DFT results

According to GGA-PBEsol, the (010) surface plane of α-lithium azide (8.2 Å film) has an electron affinity χ of 2.1 eV.

According to HISS, Br on the Se site (Br_Se) (next to 3 Pt) in Pt3NiSe8 (space group R-3m, #166) (1 in 32) has a density of states within about 0.4 eV of the Fermi energy of 0.167 states/eV per atom.